Calculated properties

With RPBE, we obtain for a (100) slab of ZrGa2-type Al$_{2}$Ti (3.9-Å-thick slab) a DOS near E$_{F}$ (about ±0.2 eV) of 0.787 states/eV per atom.
With PBE, we obtain for a (110) slab of cubic AlCuCo [F$\bar{4}$3m] (7.9-Å-thick slab) (remark: doubtful: the cells may differ in a second way, such as a distortion that only some of them made, so their differences needn't come from the stated change) a DOS near E$_{F}$ (about ±0.2 eV) of 0.847 states/eV per atom, a spin polarisation in the vicinity of the Fermi level of -33.37 % and a largest local spin magnetic moment μ$_{spin}$ of 1.342 Bohr magnetons.
With PBEsol, we obtain for the (110) surface of V2FePd [P4/mmm] (7.6 Å film) (remark: doubtful) a DOS near E$_{F}$ (about ±0.2 eV) of 1.099 states/eV per atom.
Calculations on a (110) slab of tetragonal Ti$_{2}$CN [P4/mmm] (8.6-Å-thick slab) with PW91 yield a DOS near E$_{F}$ (about ±0.2 eV) of 0.253 states/eV per atom.